LC-ωPBE-D3(BJ)/SMD//B3LYP-D4 gives the Si(SiH$_3$)$_3$-H + HO$_2$⁻ reaction (aqueous Si-H oxidation, cluster model of Si) (1 further explicit water, etchant at 1 mol/L, multistep oxidation) (remark: this method missed its lab check; the change with temperature is unreliable; with so few waters the barrier may be far off) a log₁₀(k$_{TST}$/s⁻¹) per bond (80 °C, [etchant] = 1 M) of -5.1. PBE0-D3(BJ)//ωB97X-D3(BJ) predicts that the gas-phase addition RuO4 + SiCl(CH3)3 → RuO3(Si(CH3)3(O))Cl (remark: not checked against measurements) has an enthalpy of the singlet transition state relative to the separated reactants at 298 K of 136.0 kJ mol⁻¹. r2SCAN on HSE06 geometries predicts that S on C's site next to a vacancy of C in C [Fd-3m] (charge -1, spin 1/2, about D3d symmetry, nucleus: C with 4 C at 1.53 to 1.55 Å, 4.08 Å from the atom with the most spin, mean of 12 alike) has a spin density integrated over the atom's Voronoi cell of 0.003 electrons. harmonic transition-state theory on rev-vdW-DF2 predicts that HCN(ad) → CH(ad) + N(ad) on Al/Co-terminated CoAl(110) precovered with 14.3 × 10¹⁴ Al atoms/cm² (0.91 nm² cell) (remark: this method missed its lab check on clean surfaces' barriers; the surface itself rearranges) has a common logarithm of the rate constant of the back reaction in s⁻¹ per site, at 300 °C and unit coverages of -8.7. one-shot HSE06 on r2SCAN+rVV10 orbitals and geometries gives a free-standing (010) slab of polar orthorhombic (Pca21) HfO$_2$ with 6 cation layers (polar axis c, with 1 NH3 taken up on each face per 26 Å² cell) (remark: not checked against measurements; sensitive to the arrangement of H; the k-mesh can miss a band edge) an electron affinity E$_{vac}$ − E$_C$ (avg. of both sides) of 0.67 eV. harmonic transition-state theory on RPBE//rev-vdW-DF2 gives the reaction HCl* + O* → OH* + Cl* on Mo/N-terminated β-Mo2N(001) (remark: no saddle, as the path falls straight to the products) a base-10 logarithm of the per-site forward rate constant in s⁻¹ at 200 °C and unit coverages of 13.0, a base-10 logarithm of the per-site forward rate constant in s⁻¹ at 300 °C and unit coverages of 13.1 and a base-10 logarithm of the per-site forward rate constant in s⁻¹ at 400 °C and unit coverages of 13.0. harmonic transition-state theory on r2SCAN+rVV10//rev-vdW-DF2 gives the reaction NH$_3$* + I* → NH$_2$* + HI* on Si-terminated Mo$_5$Si$_3$(110) (remark: the same calculation in rev-vdW-DF2 missed its lab check on barriers) a base-10 logarithm of the per-site forward rate constant in s⁻¹ at 200 °C and unit coverages of -7.1, a base-10 logarithm of the per-site forward rate constant in s⁻¹ at 300 °C and unit coverages of -3.6, a base-10 logarithm of the per-site forward rate constant in s⁻¹ at 400 °C and unit coverages of -1.2 and a common logarithm of the rate constant of the back reaction in s⁻¹ per site, at 300 °C and unit coverages of 6.5. PBEsol on r2SCAN geometries gives Mg_Ru substitutional defect in amorphous Ru$_{70}$Ta$_{30}$ (mean over sites) (remark: the same calculation in r2SCAN missed its lab check; a learned potential made the glass; only 1 site gave a value; sites were chosen for an easy hop of the host's atom) an activation energy of the vacancy hop relative to that of Ru itself (difference in barriers minus vacancy binding) of -0.84 eV. r2SCAN on HSE06 geometries gives Co in an interstitial position (Co$_{i}$) in α-aluminum oxide [R$\bar{3}$c] (charge +2, spin 3/2, about Ci symmetry, nucleus: O with 4 Al at 1.90 to 2.09 Å and 1 Co at 1.98 Å, 1.98 Å from the atom with the most spin, mean of 2 alike) a ¹⁷O quadrupolar coupling constant C$_Q$ of 1.90 MHz and a spin density integrated over the atom's Voronoi cell of 0.075 electrons. HSE06 gives the Si–Sr complex (SiHf–SrHf) in HfZrO$_4$ (HZO) [Pc] (an ordered alloy, in its lowest form at each charge) (remark: not checked against measurements) a V$_{rel}$ (q = -2, E$_F$ = VBM) of 10.8 Å³, a relaxation volume of the defect with charge -2, electron chemical potential at the CBM of 7.3 Å³, a sensitivity of the defect formation energy to biaxial tensile strain in the (001) plane, charge state -2, electron chemical potential at the VBM of -188 meV/% and a strain coefficient of the formation energy for uniaxial stress along [100], tension positive, charge state q = -2, E$_F$ = VBM of -21 meV/%. r2SCAN predicts that the Si-O pair (Si on Al's site and O off-centre on a vacant Ni site) in NiAl [Pm-3m] (CsCl type structure, 108-site supercell) (remark: not checked against measurements; may include binding to the vacancy beside O) has a maximum binding energy among the configurations examined (attraction positive) of 0.055 eV. BEEF-vdW on rev-vdW-DF2 geometries gives an ordered monolayer of the thiol C12H26S (R-SH → RS* + ½ H2, R = dodecyl) on clean (001) surface of tetragonal, β-Mo$_2$N-structured W$_2$N (5.46 molecules per nm², 1 per cell) (remark: this kind of calculation missed its lab check; such changes were mostly too negative) a work function change upon coating of -0.74 eV.